Simulation summary

α-cristobalite SiO2(101) with 4.9 NH2 per nm², etch step (*O)3Si(NH2) + HF(g) → (*O)2SiF(NH2) + *OH (HF breaking the Si-O back bond, with a neighbouring group of the surface as the proton's relay), computational cell spanning 1.63 nm² in the surface plane by transition-state theory on rev-vdW-DF2//r²SCAN+rVV10 (remark: r2SCAN+rVV10 missed its lab check on barriers; the surface is metastable, as it has a lower form) → log10 of the forward rate per vacant site (s⁻¹) from the gas at a reactant partial pressure of 1 Torr and 250 °C -5.5, log10 of the forward rate per vacant site (s⁻¹) from the gas at a reactant partial pressure of 1 Torr and 600 °C -2.4, log₁₀[k(25 °C)/s⁻¹] for reaction from the adsorbed complex -11.7, log₁₀[k(250 °C)/s⁻¹] for reaction from the adsorbed complex -1.3, log₁₀[k(600 °C)/s⁻¹] for reaction from the adsorbed complex 4.2
slab of Si(111) in which every first-layer atom is bonded to one OH, etch step (*Si)3Si(OH) + HF(g) → (*Si)2SiF(OH) + *SiH (HF breaking the Si-Si back bond), computational cell spanning 1.15 nm² in the surface plane by transition-state theory on r²SCAN+rVV10 (remark: this method missed its lab check on barriers) → log10 of the forward rate per vacant site (s⁻¹) from the gas at a reactant partial pressure of 1 Torr and 250 °C -5.9, log10 of the forward rate per vacant site (s⁻¹) from the gas at a reactant partial pressure of 1 Torr and 600 °C -2.4, log₁₀[k(25 °C)/s⁻¹] for reaction from the adsorbed complex -14.8, log₁₀[k(250 °C)/s⁻¹] for reaction from the adsorbed complex -2.9, log₁₀[k(600 °C)/s⁻¹] for reaction from the adsorbed complex 3.5
Ge(111) with a monolayer of H (one on each outermost Ge atom), etch step (*Ge)SiH(OH)2 + HF(g) → *GeH + SiHF(OH)2(g) (HF breaking the last Si-Ge back bond), computational cell spanning 1.25 nm² in the surface plane by transition-state theory on HSE06-D3(BJ)//r²SCAN+rVV10 with a ωB97M-V cluster correction (remark: r2SCAN+rVV10 missed its lab check on barriers) → log10 of the forward rate per vacant site (s⁻¹) from the gas at a reactant partial pressure of 1 Torr and 25 °C -16.9, log10 of the forward rate per vacant site (s⁻¹) from the gas at a reactant partial pressure of 1 Torr and 250 °C -8.5, log10 of the forward rate per vacant site (s⁻¹) from the gas at a reactant partial pressure of 1 Torr and 600 °C -4.0, log₁₀[k(25 °C)/s⁻¹] for reaction from the adsorbed complex -13.1, log₁₀[k(250 °C)/s⁻¹] for reaction from the adsorbed complex -2.0, log₁₀[k(600 °C)/s⁻¹] for reaction from the adsorbed complex 3.9
β-Si3N4(0001) at a coverage of 6.0 F nm⁻² plus 6.0 NH nm⁻², ligand transfer F* + AlCl2(CH3) → Cl* + AlFCl(CH3), which hands Cl to a top Si atom (originally bonded to 3 N and 1 F), simulation cell with a 1.50 nm² cross-section parallel to the surface by transition-state theory on ωB97M-V//r²SCAN+rVV10 (remark: r2SCAN+rVV10 missed its lab check on barriers; a higher saddle may lie on the way; a lower path may exist) → base-10 logarithm of the forward rate per unoccupied site in s⁻¹, from the gas at 1 Torr, 150 °C -7.7, base-10 logarithm of the forward rate per unoccupied site in s⁻¹, from the gas at 1 Torr, 250 °C -6.2, base-10 logarithm of the forward rate per unoccupied site in s⁻¹, from the gas at 1 Torr, 350 °C -5.2, log10 of the rate coefficient in s⁻¹ for crossing the activation barrier from the adsorbed state, 150 °C -5.7, log10 of the rate coefficient in s⁻¹ for crossing the activation barrier from the adsorbed state, 250 °C -2.2, log10 of the rate coefficient in s⁻¹ for crossing the activation barrier from the adsorbed state, 350 °C 0.1
clean Al(111), reaction SiCl4 → SiCl3* + Cl* (dissociative adsorption), cell cross-section 1.10 nm² parallel to the surface by transition-state theory on r²SCAN+rVV10 (remark: this method missed its lab check on barriers) → log10 of the rate in s⁻¹ per unoccupied site for gas-phase reactant at 1 Torr crossing the barrier at 100 °C -6.2, log10 of the rate in s⁻¹ per unoccupied site for gas-phase reactant at 1 Torr crossing the barrier at 200 °C -4.4, log10 of the rate in s⁻¹ per unoccupied site for gas-phase reactant at 1 Torr crossing the barrier at 300 °C -3.2, log10 of the rate in s⁻¹ per unoccupied site for gas-phase reactant at 1 Torr crossing the barrier at 400 °C -2.4, lg(k/s⁻¹), adsorbed state → TS, at 100 °C 0.6, lg(k/s⁻¹), adsorbed state → TS, at 200 °C 3.2
AlN(10-10), with one F on each top Al and one H on each top N, etch step *NH + HI(g) → I (on 1 Al) + *NH-H (HI splitting its H-I bond), 0.93 nm² cell by transition-state theory on HSE06-D3(BJ)//r²SCAN+rVV10 (remark: not checked against measurements) → log10 of the forward rate per vacant site (s⁻¹) from the gas at a reactant partial pressure of 1 Torr and 25 °C -31.0, log10 of the forward rate per vacant site (s⁻¹) from the gas at a reactant partial pressure of 1 Torr and 250 °C -16.9, log10 of the forward rate per vacant site (s⁻¹) from the gas at a reactant partial pressure of 1 Torr and 600 °C -9.2, log₁₀[k(25 °C)/s⁻¹] for reaction from the adsorbed complex -29.3, log₁₀[k(250 °C)/s⁻¹] for reaction from the adsorbed complex -11.8, log₁₀[k(600 °C)/s⁻¹] for reaction from the adsorbed complex -2.5